r2SCAN+rVV10 run on OH-terminated α-cristobalite SiO₂(101) with 4.9 OH nm⁻² as single silanols, reaction Zn-O-H* + GaMe3 → Zn-O-GaMe2* + CH4 (next cycle's ligand exchange; following O-H* + ZnMe2 → O-ZnMe* + CH4 and then O-ZnMe* + H2O → O-Zn(OH)* + CH4; the grafted Zn is bonded to one O and one OH of the surface), 1.63 nm² surface cell finished: length of the newly formed Ga–O bond in the product = 1.81 Å